* Ba2LaAlTe5 (Cmc21): r2SCAN+rVV10 (remark: without LO-TO splitting) highest Γ-point phonon frequency 344 cm-1
* apatite-type Ba₂La₃Si₃O₁₂F: DFT-r2SCAN (remark: without LO-TO splitting) highest Γ-point phonon frequency 972 cm-1
* BaCdP₂O₇ (barium cadmium pyrophosphate) (No. 2): DFT-r2SCAN (remark: without LO-TO splitting) highest Γ-point phonon frequency 1161 cm-1
* Ba3FeRhO6 (R-3c): r2SCAN+U (remark: without LO-TO splitting) highest Γ-point phonon frequency 585 cm-1
* ScP₃O₉ (scandium metaphosphate) (No. 9): DFT-r2SCAN (remark: without LO-TO splitting) highest Γ-point phonon frequency 1335 cm-1
* Tl2PbCu(NO2)6 (Fmmm): DFT-r2SCAN (remark: without LO-TO splitting) highest Γ-point phonon frequency 1383 cm-1
* CaAl2O4 (P63): DFT-r2SCAN (remark: without LO-TO splitting) highest Γ-point phonon frequency 895 cm-1
* titanium tungsten oxide TiWO₄ (No. 65): r2SCAN+U (remark: has imaginary modes; without LO-TO splitting) highest Γ-point phonon frequency 784 cm-1
* HoCr2Si2 (I4/mmm): DFT-r2SCAN (remark: without LO-TO splitting) highest Γ-point phonon frequency 413 cm-1
* cesium erbium cadmium telluride CsErCdTe₃ (No. 63): r2SCAN+rVV10 (remark: without LO-TO splitting) highest Γ-point phonon frequency 171 cm-1
* TiO(SO₄)·H₂O (No. 19): DFT-r2SCAN (remark: without LO-TO splitting) highest Γ-point phonon frequency 3579 cm-1
* Sb₂S₃ (antimony sulfide) (No. 14): r2SCAN+rVV10 (remark: without LO-TO splitting) highest Γ-point phonon frequency 350 cm-1